P63mc 4H-SiC with 0.781% substitution of C by Sb (3.8×10²⁰ cm⁻³), neutral impurity under periodic boundary conditions, hexagonal-layer site surrounded by 4 Si, site-symmetry group 3m, cell held at the undoped r2SCAN lattice, without spin-orbit coupling by r²SCAN (remark: not checked against measurements; another form is close in energy, and other methods may prefer it) → εF − εc for rigid undoped-host bands at matched electron concentration 0.212 eV, density of states at EF with the host bands unperturbed and EF shifted to give the same electron concentration 4e+21 per eV per cm³
missing O atom with H added, near the boundary of amorphous La2O3 on amorphous SiO2, 2.4 Å into the a-La2O3 from interface 1 by HSE (remark: one site in one model; shallow levels aren't counted; the passivant doesn't stay bonded at the defect; includes a wider rearrangement of the stack; its depth differs with its charge) → stable charge state at the a-La2O3 VBM 3 e, stable charge state with the Fermi level at the conduction band minimum of a-La2O3 -1 e
polar o-phase (Pca21) ZrO2 (010) film with 6 layers of metal ions and vacuum on both sides, clean 2×1 slab, polar direction c, 1 V_O and 2 substitutional Y on Zr sites per 54 Å² cell, dopants in cation layer 1 (surface) by PBEsol on r2SCAN+rVV10 geometries (remark: not checked against measurements) → solution energy relative to bixbyite Y2O3 and monoclinic ZrO2 -0.022 eV per Y, E_vac offset change vs. undoped film (dopant-side face − far face) -1.40 eV
reaction MoH2Cp2* → MoH2(cyclo[CCHCHCHCH])(Cp)* + H* on Mo(321) precovered with 1.8 (Cp) per nm², 1.67 nm² surface supercell by r2SCAN+rVV10//rev-vdW-DF2 (remark: the same calculation in rev-vdW-DF2 missed its lab check on clean surfaces' barriers; any barrier to entering the layer is left out) → transition-state energy relative to the gas-phase reactant -3.26 eV
low quartz (SiO2), S_O-Na_i, most favourable atomic arrangement for each defect charge by HSE (remark: the supercell may bias an open shell's anisotropy; depends on the cell's size; not checked against measurements) → defect level E(0/-1) − Ev, hydrostatic strain with ΔV/V₀ = -1.5% 5.512 eV, defect level E(0/-1) − Ev, hydrostatic strain with ΔV/V₀ = +1.5% 5.483 eV, Fermi level above EV at which the stable charge state changes between 0 and -1, with +2% biaxial strain in the (001) plane 5.490 eV, Fermi level above EV at which the stable charge state changes between 0 and -1, for the lowest-energy defect orientation at -1% strain under uniaxial stress along [100] 5.492 eV, Fermi level above EV at which the stable charge state changes between 0 and -1, for the lowest-energy defect orientation at +1% strain under uniaxial stress along [100] 5.509 eV
amorphous indium gallium zinc oxide with an atomic ratio of In:Ga:Zn = 4:1:1, In atom (with a share of the trapped electrons; neighbours O at 2.01, 2.16 and 2.19 Å; nearest metal In at 2.74 Å; 4.03 Å from the defect) at interstitial H (charge -1; as a hydroxyl; nearest metals In at 2.6 Å, In at 2.7 Å, In at 2.7 Å, In at 3.0 Å and In at 3.1 Å) by LAK ΔSCF on r2SCAN geometries (remark: not checked against measurements; a learned potential made the glass; it may ionize in a larger cell; metals trap two of the electrons, and in HSE06 such forms are almost never as stable as charge +1; without the cell's charged background, about 0.2 eV higher per unit of positive charge) → In 3d binding energy relative to the average for indium in the defect-free film -0.73 eV
third transition state in the aqueous oxidation of the Si-Ge bond of Si(OH)3-Ge(SiH3)3 (a cluster model of SiGe) by HO2⁻, 3 further explicit waters, etchant at 1 mol/L, multistep oxidation; at this point: Ge-O forms and O-O breaks by B3LYP-D4/C-PCM → Si–Ge distance to the leaving group 4.853 Å, imaginary frequency magnitude 424 cm-1
cubic Al-Sc compound Al3Sc [Pm-3m], unsupported (110) film with a thickness of 1.3 nm, made, 9 atomic layers, Al-terminated on both sides, ordered N adlayer of 4.2 atoms/nm² on the top surface, T = 300 K, transport along [001] by PBEsol on rescaled r2SCAN geometries (remark: not checked against measurements) → Sharvin conductance per unit width with EF shifted by -0.2 eV 9.04 G₀/nm, Sharvin conductance per unit width with EF shifted by -0.1 eV 8.53 G₀/nm, Sharvin conductance per unit width with EF shifted by +0.1 eV 7.11 G₀/nm, Sharvin conductance per unit width with EF shifted by +0.2 eV 7.31 G₀/nm
N2H4* dissociation to NH2NH* + H* on CO/Ir(111) with 7.8 CO species/nm², 1.03 nm² surface supercell by harmonic transition-state theory on optB88-vdW//rev-vdW-DF2 (remark: the same calculation in rev-vdW-DF2 missed its lab check on clean surfaces' barriers; the layer rearranges into a higher form than its reference, and a lower one may exist; any barrier to entering the layer is left out) → log10(reaction probability per collision from the gas) at 300 °C, site blocking by the layer ignored -0.1
Si(100)-(2×1), with one H on each dimer atom, gain peak (mostly the C-C stretch of CH3 bonded to C) in the infrared difference spectrum (after less before, reacting groups only, field normal to the surface, 20 cm-1 line width) of the step Si-H* + Mo(NtBu)2(NMe2)2 → Si-Mo(NtBu)2(NMe2)* + HNMe2, 1.2 nm² cell by r2SCAN+rVV10 (remark: not checked against measurements; the product may have lower forms) → IR intensity gain per cell, expressed as a single line of equal peak height 10 km/mol
zinc-blende AlP [F-43m], vanadium (V, which isn't a vacancy) on Al's site, with the pure elements as reservoirs by rev-vdW-DF2 with HSE06 band edges (remark: not checked against measurements) → formation energy for EF in the middle of the band gap 1.70 eV, most stable charge state with the Fermi level at midgap 0.00 e
HfZrO4 [Pc], Y on Hf's site, polar orthorhombic phase, Hf and Zr in alternate (001) planes, charge 0, spin 1/2, about C1 symmetry by r2SCAN on HSE06 geometries (remark: a lower, rearranged state exists; the defect's images may have set the spin's place) → total spin population on the Hf atoms -0.03 electrons, total spin population on the O atoms 1.04 electrons, total spin population on the Y atoms 0.00 electrons, total spin population on the Zr atoms -0.02 electrons
O vacancy near the interface of an amorphous HfO2 layer on a WSe2 monolayer, molecular O2 reference state, Fermi level at Ev of the WSe2 monolayer, site bonded to 3 Hf lying 6.3 Å into amorphous HfO2 from interface 1 by HISS (remark: one site in one model; a nearby site is lower; a lower state of another sort isn't counted; includes a wider rearrangement of the stack; not converged with the cell's size; a lower structure may be missing; not checked against measurements) → formation energy (q = +2) 2.15 eV
tetragonal tantalum nitride (Ta4N5) [I4/m], point defect Mn_Ta by r²SCAN (remark: not checked against measurements) → solution energy of Mn relative to bulk Mn and bulk Ta 1.51 eV
InGaZnO4 [P2/m], N on O's site next to a vacancy of In, Ga and Zn ordered in rows, charge +1, spin 1/2, on the In site with 6 O at a mean 2.19 Å and the O site with 1 Ga and 3 In at a mean 2.15 Å, about C1 symmetry, nucleus: In with 6 O at 2.11 to 2.46 Å, 2.85 Å from the atom with the most spin by DD-PBE0 on HSE06 geometries (remark: the isotropic part lacks core polarization) → isotropic hyperfine coupling constant a_iso for ¹¹⁵In 70.0 MHz, ¹¹⁵In dipolar hyperfine coupling T (A∥ = A_iso + 2T) 4.33 MHz
wet-chemical oxidation of the germanium–tin bond in GeH2(OH)–SnH3 (GeSn cluster model) by aqueous peracetic acid, etchant conc. 1 M, single-step oxidation, 3 added explicit H₂O by ωB97M-V/SMD//B3LYP-D4 (remark: this method missed its lab check) → ΔG‡ (separated-reactant reference), Ge-O and Sn-O formation with Ge-Sn and O-O rupture and H transfer, 25 °C 114.2 kJ/mol
monoclinic ZrO2, Ca_Zr-Cl_O, charge -2, spin 1/2, on the O site with 3 Zr at a mean 2.09 Å, about C1 symmetry, nucleus: Zr with 7 O at 2.07 to 2.29 Å, 3.11 Å from the atom with the most spin by PBEsol on HSE06 geometries (remark: not checked against measurements) → ⁹¹Zr nuclear quadrupole coupling constant (NQCC) 11.3 MHz
wurtzite GaN [P63mc], O_N-Sc_Ga, charge +1, atom: Sc with 3 N at 2.04 to 2.06 Å and 1 O at 2.08 Å, part of the defect by PBEsol ΔSCF on r2SCAN geometries (remark: such values missed their lab check, which had only other elements) → Sc 2p BE shift referenced to the scandium-on-gallium defect with charge 0 0.85 eV
out-diffusion of S at the ε-TaN(10-11) surface terminated by N, 1.2 S atoms/nm², from the most stable site 2.15–4.3 Å below the surface to the most stable surface site by BEEF-vdW on rescaled rev-vdW-DF2 geometries (remark: not checked against measurements; the saddle leads to a state with a displaced host atom; not the effective barrier, as the route passes a lower minimum that would trap the atom) → transition-state energy relative to the initial state, excluding zero-point energy 0.63 eV
an extra Ni atom in amorphous silicon oxycarbide with 9% C and no H, charge 0, mean over cells' lowest sites by HSE06 on r2SCAN geometries (remark: not checked against measurements; the glass is a bond-switching model) → incorporation energy relative to an isolated Ni atom -1.63 eV
3C-SiC [F-43m], point defect Cu_C, net charge +2, 1 unpaired e⁻, 1E20 defects/cc, temperature 300 K, relaxation-time approx., free-carrier scattering omitted by PBEsol (partly with r2SCAN force constants) + T-matrix and Boltzmann transport (remark: the same calculation in r2SCAN missed its lab check on dopants that give free carriers; the defect's scattering is probably a little low; leaves out scattering by the defect's spin or reorientation; may not be converged in the phonon mesh; rough, as its electronic state depends on the k-points; sensitive to a small gap between the defect's levels) → phonon frequency at 50% cumulative lattice thermal conductivity 3.6 THz, MFP below which phonons contribute 50% of the lattice thermal conductivity 250 nm
Hf(NMe2)4 adsorbed on amorphous Ta2O5 with 4.7 OH per nm², coverage 0.79 per nm², reacted: HfC8H26N4 (with H2 from the surface, on O) by r2SCAN+rVV10 (remark: not checked against measurements; one small patch, and a learned potential made the glass; the surface is metastable, as it has a lower form; other products may be lower) → reactive adsorption energy from the gas (negative if exothermic) -4.31 eV
HBr-modified Ge(100) (3.1 HBr nm⁻² added to the bare p(2×2) buckled-dimer surface), recoil ejection of Br from the surface, outward normal impulse on an outermost bromine atom bound to 1 surface germanium atom, recoil energy 3.901 eV, one trajectory in a 1.28 nm² simulation cell at 0 K by r2SCAN molecular dynamics → ΔE_pot(t = 18.39 fs) 0.72 eV, ΔE_pot(t = 38.19 fs) 1.56 eV, ΔE_pot(t = 62.39 fs) 2.28 eV, ΔE_pot(t = 93.19 fs) 2.85 eV, ΔE_pot(t = 132.79 fs) 3.14 eV
amorphous In-Zn oxide (In:Zn = 1:2), O atom (bonded to 2 In and 2 Zn; 3.61 Å from the defect) at an O vacancy holding two H (charge +2; as one H on metal and a hydroxyl; the missing O was bonded to 2 In and 2 Zn; nearest metals In at 2.1 Å, Zn at 2.1 Å, Zn at 2.4 Å, In at 2.8 Å and Zn at 3.0 Å) by r²SCAN (remark: not checked against measurements; a learned potential made the glass; without the cell's charged background, about 0.2 eV higher per unit of positive charge; with the core hole its sign may differ) → initial-state O 1s core-level binding energy shift relative to the O average in the defect-free film -0.07 eV, ΔEB(O 1s, initial state) with respect to the same site in the defect-free cell 0.29 eV